DFT results

According to optB86b-vdW, a bilayer of α-In2Se3-type Ga2Te3 (fourfold side up) on α-In2Se3-type Ga2Te3 (fourfold side down) in AbBcA BcAaB stacking (stacking listed bottom to top, anions in uppercase) (remark: not checked against measurements; rough, as the gap is nearly or fully closed; a layer's own planes slip at some shifts, so it may keep its form only by symmetry) has an interlayer shear frequency ω_S in the rigid-layer model of 14.4 1/cm and an ω_LBM (rigid layers) of 19.3 1/cm.
At the r²SCAN+rVV10 level, Se-Ga-Ga-S-S-Ga-Ga-Se (bottom to top) Ga2SSe bilayer of GaSe-type layers in AbbA CbbC stacking (stacking listed bottom to top, anions in uppercase) (remark: not checked against measurements; rough, as the fitted sliding curve is poor) shows an interlayer shear frequency ω_S in the rigid-layer model of 15.5 1/cm.